Computed values

With BEEF-vdW, we obtain for an As_S center (site 3 of 4) in Ca2GeS4 (space group No. 4) (1 in every 16 substituted) a computed E_LUMO − E_HOMO of 0.647 eV. With r²SCAN+SOC, we obtain for the (100) surface plane of BaMgS2 (space group No. 62) (slab thickness = 10.7 Å) (remark: doubtful: it includes the strain energy of another functional's geometry) a surface energy σ of 0.64 J m-2. With PBEsol, we obtain for the (001) surface plane of YIrGa (space group No. 62) (slab thickness = 3.8 Å) a work function φ of 2.80 eV. With SevenNet-0 (machine-learned potential), we obtain for Zr5Ti2N7 (space group No. 166) an elastic stiffness c44 of 141.9 GPa and an isotropic Poisson ratio (VRH) of 0.322. With MACE-MPA-0 (machine-learned potential), we obtain for Ca2Pt2SiGe5 (space group No. 38) an isotropic shear modulus μ (Hill approximation) of 22.88 GPa, a VRH Young's modulus of 62.50 GPa, a highest phonon frequency at q = 0 for the cell used in the calculation of 309.6 cm⁻¹, an isotropic Poisson ratio (VRH) of 0.366, a polycrystalline P-wave velocity of 3.886 km s⁻¹ and a transverse elastic wave velocity in the polycrystal of 1.789 km s⁻¹. Calculations on the (010) surface plane of Nb3WMo2 (space group No. 8) (slab thickness = 6.4 Å) with BEEF-vdW (remark: doubtful: it includes the strain energy of another functional's geometry) yield a surface energy σ of 3.21 J m-2. With LDA, we obtain for Ga2B5N6P (space group R3m) (remark: doubtful: it includes the strain energy of another functional's geometry) a ΔEf of -0.74 eV atom⁻¹. Calculations on Zr4AsS5 (space group C2/m) with SevenNet-0 (machine-learned potential) yield an isotropic shear modulus μ (Hill approximation) of 27.51 GPa, a VRH Young's modulus of 70.41 GPa, a highest phonon frequency at q = 0 for the cell used in the calculation of 311.8 cm⁻¹, an isotropic Poisson ratio (VRH) of 0.280, a polycrystalline P-wave velocity of 4.458 km s⁻¹ and a transverse elastic wave velocity in the polycrystal of 2.466 km s⁻¹. With HSE06, we obtain for RuIrNi2Al4 (space group No. 166) an electronic density of states near the Fermi level (within about 0.4 eV) of 0.384 states/eV per atom. With r2SCAN, we obtain for Sr2AuAl (space group No. 160) an electronic density of states near the Fermi level (within about 0.2 eV) of 0.818 states/eV per atom. With r2SCAN, we obtain for a Pt_Ni center (next to 4 Mn and 8 Ni) in MnFe2Pd4Ni5 (space group No. 123) (with 20% platinum) an electronic density of states near the Fermi level (within about 0.4 eV) of 0.583 states/eV per atom, a near-EF spin polarization of -45.03 %, a net μ_spin per cell of 14.88 μB and a largest local spin magnetic moment μ_spin of 3.798 μB. With HSEsol, we obtain for Fe2CoNi3 (space group No. 164) a magnetization M of 1.68 μ_B/atom.